We ran DD-PBE0 on HSE06 geometries on the (S_C + Mg_Si) complex in 4H-silicon carbide (P63mc) (4H polytype, charge +1, spin 1/2, on the quasi-cubic site of C and the quasi-cubic site of Si, about C1 symmetry, nucleus: Si with 4 C at 1.87 to 1.91 Å, 1.87 Å from the atom with the most spin) and found that its net spin on the atom (in its Voronoi cell) is 0.005 electrons.
When La_Hf in polar orthorhombic hafnia (Pca21) (charge 0, spin 1/2, about C1 symmetry, nucleus: Hf with 7 O at 2.03 to 2.27 Å, 4.01 Å from the atom with the most spin) is calculated with PBEsol on HSE06 geometries (remark: a lower, rearranged state exists; the electron may be partly the host's own), the net spin on the atom (in its Voronoi cell) is 0.008 electrons.